First-principles data

Tl4O4ClFI2 in Fmm2 by HSE06+D3(BJ) -> mixing energy relative to Tl2O2ClI and Tl2O2FI in the Pmm2 structure 7.258 meV per atom
Ba2SrY in Pmmm by GGA-PBEsol -> cell volume per atom 45.8 Å³/atom
RuSn in Pm-3m by PET-OMat-S (machine-learned potential) -> cell volume per atom 17.0 Å³/atom
InAl4Sb5 in Imm2, -1.5% isotropic strain within the (001) plane by GGA-PBEsol -> lowest zone-center optical phonon frequency (negative if imaginary) 38.66 1/cm
B4P2AsSb in P-4m2 by PET-MAD-S 1.6 (machine-learned potential) -> formation energy per atom -0.11 eV per atom
CaSc2ZrO6 in R3, +2.4% shear strain between [11-20] and [0001] by MACE-MPA-0 (machine-learned potential) -> total energy per atom referenced to zero strain 1.508 meV per atom, stress in shear 1.560 GPa
alpha-Sn, +4.5% isotropic strain within the (001) plane by r²SCAN -> theoretical density 5.327 g/cc, mean NN distance 2.891 Å, shortest Sn–neighbor distance in the first coordination shell 2.891 Å, maximum first-shell Sn–neighbour separation r_max 2.891 Å, perpendicular strain ε_⊥ along the (001) normal -4.323 % [experiment: unstrained Sn (grey, diamond, Fd-3m): density = 5.75 g/cm³ (298 K)]
LiRuBi2O6 in R3 by r²SCAN (remark: not the ground state) -> bulk modulus B 76 GPa
B2 CoHf in Pm-3m, lattice fixed to that of CoIn by HSE06 -> theoretical energy gap 0.00 eV
FeMn4Ni4 in I4/mmm by BEEF-vdW (remark: not the ground state; doubtful: it includes the strain energy of another functional's geometry) -> formation energy per atom 0.08 eV per atom
WZrTa2Ge2 in I4mm by PET-MAD-S 1.6 (machine-learned potential) (remark: without LO-TO splitting) -> highest phonon wavenumber at q = 0 (without LO–TO splitting) 279 1/cm
HgCd2Te3 in Pmn21 by r²SCAN -> formation energy per atom -0.44 eV per atom
In2VAsO8 in Amm2 by optB88-vdW (remark: doubtful: it includes the strain energy of another functional's geometry) -> mixing energy relative to InVO4 and InAsO4 in the Cmcm structure 2.003 meV per atom
HfTiNbSn in P4mm by HSE06 -> formation energy per atom -0.29 eV per atom
Rh2Co3Ni in C2/m, uniaxial ε_[001] = +2%, ε_⊥ = 0 by LDA -> net magnetization 1.08 Bohr magnetons per atom
RbKS in P42/mmc by rSCAN -> theoretical energy gap 2.25 eV
ScNb2Mg in P4/mmm by r²SCAN -> lowest zone-center optical phonon frequency (negative if imaginary) 145.8 1/cm
TaNbC in Fmmm by HSE06 -> elastic-constant Debye temperature T_D 478.9 K
SrCdIn2Ge in I4mm by r²SCAN -> cell volume per atom 26.6 Å³/atom
Lu4SnC2Sb in P-6m2, lattice fixed to that of Sc4SnC2Sb by BEEF-vdW -> theoretical energy gap 0.00 eV
HfV3CN2 in Imm2 by GGA-PBEsol -> electronic DOS in a window of about ±0.2 eV centered on the Fermi energy 0.615 states/eV per atom, Hill-averaged shear modulus G_H 145.5 GPa, Hill-averaged Young's modulus 366.0 GPa, ν_H 0.257, v_L (polycrystal) 7.297 km/s, shear sound speed (polycrystalline) 4.171 km/s
Pd2CuAl3 in P4/mmm by PET-OMat-S (machine-learned potential) -> formation energy per atom -0.65 eV per atom
Hf3Zn2In in P4/mmm by GGA-PBEsol -> formation energy per atom -0.20 eV per atom
MgPdZn2 in P4/mmm by HSE06 -> lowest zone-center optical phonon frequency (negative if imaginary) 108.9 1/cm
SrSbAsO6 in P312 by AFQMC -> energy of cohesion 4.678 eV per atom
Cu2ZnBr4 in P-42m by AM05 -> elastic-constant Debye temperature T_D 167.3 K
TaNbWMo3 in Pm by r²SCAN -> electrical resistivity at 300 K 4.4 μΩ·cm
Bi2TaNbO8 in P2 by MACE-MPA-0 (machine-learned potential) -> Hill-averaged shear modulus G_H 44.42 GPa, Hill-averaged Young's modulus 115.2 GPa, maximum zone-centre vibrational frequency of the computational cell 720.4 1/cm, mixing energy relative to BiNbO4 and BiTaO4 in the P2/c structure 1.567 meV per atom, ν_H 0.296, v_L (polycrystal) 4.338 km/s
CdHfN2 in R-3m, +1.6% (0001) biaxial strain, out-of-plane dimension fixed by GGA-PBEsol -> lowest zone-center optical phonon frequency (negative if imaginary) 55.93 1/cm, average electronic part of the relative permittivity 9.831, zero-frequency electronic refractive index (directional average) 3.135, linear birefringence (e-ray index minus o-ray index) -0.251
MoPt2 in Immm by r2SCAN+rVV10 -> electronic DOS in a window of about ±0.2 eV centered on the Fermi energy 0.601 states/eV per atom, mean carrier speed at the Fermi energy 5.399 10⁵ m/s
LaAuGa3 in I4mm by GGA-PBEsol -> ρ_ab (phonon-limited, 300 K) 20.25 μΩ·cm, ρ_ph(300 K) along c 23.51 μΩ·cm, electron-phonon coupling constant λ 0.322, 300 K electron mean free path 10.88 nm
Y4PdZn2Al in R-3m by GGA-PBEsol -> lowest zone-center optical phonon frequency (negative if imaginary) 66.55 1/cm, ρ_ab (phonon-limited, 300 K) 44.61 μΩ·cm, ρ_ph(300 K) along c 46.44 μΩ·cm, electron-phonon coupling constant λ 0.350, 300 K electron mean free path 4.864 nm